Computed values

MgCd2ZnTe4 (R3m), (0001) plane strained biaxially by -1.5%; r2SCAN; atomic volume: 32.6 Å3/atom
In2AlGaS4 (C2), C2 ordering, 100% unlike pairs; PBEsol; atomic volume: 23.1 Å3/atom